DFT results

With r2SCAN, we obtain for the Mn-Co-Ru-Bi compound Mn3Co4Ru2Bi3 (Imm2) a net moment of 1.35 μB per atom.